First-principles data

MnFeAl2, (110) film, about 8 Å thick, with Ru for the outermost Fe
functional: BEEF-vdW
average DOS within approximately ±0.2 eV of the Fermi level: 0.671 states/eV per atom
spin polarisation of the electronic states near the Fermi level: -37.12 %
maximum site-projected spin moment: 2.971 μ_B

As1 Hf6 Sb2(10-10) slab (space group No. 189), film thickness 6.5 Å
functional: PBEsol
average DOS within approximately ±0.2 eV of the Fermi level: 0.934 states/eV per atom

Au2 Mg1 Sc1, (110)-oriented slab, t ≈ 9 Å, outermost Au atoms replaced with Ag
functional: mBEEF
average DOS within approximately ±0.2 eV of the Fermi level: 0.536 states/eV per atom

Mo4 W5, (100)-oriented slab, ~9 Å thick
functional: BLYP
average DOS within approximately ±0.2 eV of the Fermi level: 1.030 states/eV per atom

Ni4 Pd1 S8(001) slab (space group No. 216), film thickness 14.2 Å
functional: PBEsol
average DOS within approximately ±0.2 eV of the Fermi level: 0.532 states/eV per atom

Au2 Mg3 Pt1(110) slab (space group No. 123), film thickness 9.0 Å
functional: HSE12s
remark: doubtful
average DOS within approximately ±0.2 eV of the Fermi level: 0.361 states/eV per atom

Sn4PSe3 (space group I4/mmm), (100) surface, 5.8 Å film
functional: HSE06
remark: doubtful
average DOS within approximately ±0.2 eV of the Fermi level: 0.316 states/eV per atom

rubidium copper trichloride (space group No. 140)
functional: BEEF-vdW
average DOS within approximately ±0.2 eV of the Fermi level: 0.198 states/eV per atom

In8 Zn1 (space group No. 139)
functional: LDA
remark: doubtful
average DOS within approximately ±0.2 eV of the Fermi level: 0.406 states/eV per atom

Cu2 Ge1 S1 Se2 (space group No. 44)
functional: mBEEF
average DOS within approximately ±0.2 eV of the Fermi level: 0.154 states/eV per atom

C3 Ta1 Ti2(11-20) slab (space group No. 164), film thickness 9.2 Å
functional: HSE06
average DOS within approximately ±0.2 eV of the Fermi level: 0.249 states/eV per atom

Ge2 Pd6 Sb1(10-10) slab (space group No. 189), film thickness 12.3 Å
functional: HSE03
average DOS within approximately ±0.2 eV of the Fermi level: 0.183 states/eV per atom

Ag1 Au1 Pd1 Sc1(100) slab (space group No. 119), film thickness 4.0 Å
functional: r²SCAN
remark: doubtful
average DOS within approximately ±0.2 eV of the Fermi level: 0.441 states/eV per atom

ZrInAl2 (space group I-4m2), (100) surface, 4.0 Å film
functional: HSE06
remark: doubtful
average DOS within approximately ±0.2 eV of the Fermi level: 0.434 states/eV per atom

C4 Hf1 V3(11-20) slab (space group No. 166), film thickness 6.0 Å
functional: PBEsol
average DOS within approximately ±0.2 eV of the Fermi level: 0.504 states/eV per atom

Hf2 S5 Te3 Zr2 (space group No. 6), freestanding sheet, number of layers: 3
functional: r2SCAN+D3(BJ)
average DOS within approximately ±0.2 eV of the Fermi level: 0.109 states/eV per atom